Simulation summary

formula & symmetry & case & functional & result \\
\hline
orthorhombic TiIrSi$_{2}$ & Pmc2$_{1}$ & (010) slab, 9.3 Å film & DFT-LDA & calculated VBM–CBM gap 0.0 eV \\
TiTaC & - & thin film exposing the (11$\bar{2}$0) face, about 9 Å thick, with Nb for the outermost Ta & DFT (PBE) & density of states within about 0.2 eV of the Fermi energy 0.789 states/eV per atom \\
orthorhombic ZnSn$_{2}$O$_{5}$ & Cmcm & (001) slab, 10.3 Å film & DFT (PBEsol) & mean distance to the closest neighbouring atom 1.990 Å; slab thickness between the outermost nuclei 8.645 Å; separation of the closest pair of atoms 1.890 Å \\
trigonal Al$_{5}$BP$_{6}$ & P31m & - & DFT (PBE) & calculated VBM–CBM gap 1.4 eV \\
rhombohedral Sn$_{3}$Si$_{5}$ & R3m & under +1.6% of biaxial strain in the (0001) plane & DFT-LDA & unit-cell edge length a 4.182 Å; c-axis length 40.01 Å \\
cubic HgMnO$_{3}$ & Pm$\bar{3}$m & neutral Hg on the Mn site (Hg$_{Mn}$), 40-atom cell & DFT (PBE) & total spin moment m$_{s}$ of the cell 19.77 μB; largest local magnetic moment (spin contribution) 2.672 μB \\
Ca3Sr & Pm-3m & (111) surface, 9.7 Å film & DFT (r2SCAN) & mean distance to the closest neighbouring atom 3.964 Å; slab thickness between the outermost nuclei 6.633 Å; separation of the closest pair of atoms 3.947 Å \\
rhombohedral MgZnSi$_{2}$O$_{6}$ & R3 & neutral Si on the Mg site (Si$_{Mg}$), 40-atom cell, from the pure elements & DFT (PBEsol) & E$_{form}$ 5.6 eV \\